Calculated properties

crystal & symmetry & case & method & result \\
\hline
CsCl-type AuLi & Pm-3m & under +3% shear between [001] and [110] & AM05 & N(E) within ~0.2 eV of EF 0.251 states/eV per atom; energy difference ΔE with respect to the unstrained lattice 2.198 meV per atom; shear stress 1.521 GPa \\
SrCsCl3 & P1 & under +2.25% shear between [100] and [010] & PBE & average nearest-neighbor distance ⟨dNN⟩ 3.072 Å; shortest Cl nearest-neighbour distance 2.854 Å; longest Cl–X distance (X = first-shell neighbor) 2.860 Å \\
AlY3N4 & Pm-3m & - & SevenNet-l3i5 (machine-learned potential) & Hill-averaged shear modulus GH 102.8 GPa; aggregate Young's modulus Y (VRH) 253.7 GPa; second-order elastic constant C11 286.3 GPa; second-order elastic constant C12 95.27 GPa; second-order elastic constant C44 108.0 GPa \\
CaPb & P4/mmm & - & RPBE & calculated energy gap 0.00 eV \\
ordered AgCl0.5Br0.5 & Imma & - & PBE & length of lattice vector a 8.103 Å; lattice parameter b 11.47 Å; unit-cell edge length c 8.089 Å; mass density 5.848 g/cm3; average nearest-neighbor distance ⟨dNN⟩ 2.846 Å; shortest Ag nearest-neighbour distance 2.825 Å \\
ZnCd5S3Se3 & P3m1 & - & HSE06@PBE & calculated minimum vertical band gap 1.488 eV \\
ordered Mg0.5Zn0.5Te & P3m1 & +4.5% biaxial strain in (11-20), no Poisson relaxation & revPBE & energy difference ΔE with respect to the unstrained lattice 32.97 meV per atom; average in-plane normal stress (+ tensile, − compressive) 3.222 GPa \\
Sn4SiGe3N8 & P1 & - & PBE & average electron effective mass 0.51 m_e \\